- niobium [Im-3m, cubic], H_i-O_i defect pair, 108-site supercell, pair separation 4.08 Å, 1 common host neighbor, H coordinated by 4 Nb and O by 6 Nb: DFT (r2SCAN) change in the relaxation volume on pairing -0.2 Å³, largest displacement of a host atom 0.40 Å, Bader charge of H -0.70 e, shortest H-Nb distance 1.90 Å, Bader charge of O -1.38 e, shortest O-Nb distance 2.05 Å
- Mo [Im-3m], Ag-O pair (Ag on Mo's site and interstitial O), 108-site supercell, 2.61 Å apart, sharing 2 host neighbours, O beside 5 Mo: DFT (r2SCAN) change in the relaxation volume on pairing 0.4 Å³, largest displacement of a host atom 0.34 Å, Bader charge of Ag -0.50 e, shortest Ag-Mo distance 2.74 Å, displacement of Ag off the lattice site 0.09 Å, Bader charge of O -1.24 e
- cobalt [Fm-3m, cubic], Ti–Ti solute pair (both atoms on Co lattice sites), 108 sites, pair separation 4.29 Å, site-to-site distance 4.30 Å, 2 host atoms adjacent to both, ferromagnetic (parallel) spins: DFT (r2SCAN) change in the relaxation volume on pairing 0.1 Å³, largest displacement of a host atom 0.07 Å, Bader charge of Ti 1.32 e, shortest Ti-Co distance 2.52 Å, displacement of Ti off the lattice site 0.01 Å
- rhodium [Fm-3m, cubic], C_i-H_i defect pair, pair at 4.67 Å in a cell of 108 lattice sites, no bridging host atoms, 6 Rh in the first shell of C, 6 in that of H: DFT (r2SCAN) change in the relaxation volume on pairing 0.0 Å³, largest displacement of a host atom 0.10 Å, Bader charge of C -0.55 e, shortest C-Rh distance 2.00 Å, Bader charge of H -0.08 e, shortest H-Rh distance 1.92 Å
- NiSi [Pnma], C-C pair (C off-centre on a vacant Ni site), MnP type structure, 96-site supercell, 3.23 Å apart, on lattice sites 3.34 Å apart, sharing 1 host neighbour, each C beside 4 Si and 1 Ni: DFT (r2SCAN) change in the relaxation volume on pairing 1.8 Å³, largest displacement of a host atom 0.62 Å, Bader charge of C -2.54 e, shortest C-Si distance 1.88 Å, displacement of C off the lattice site 0.93 Å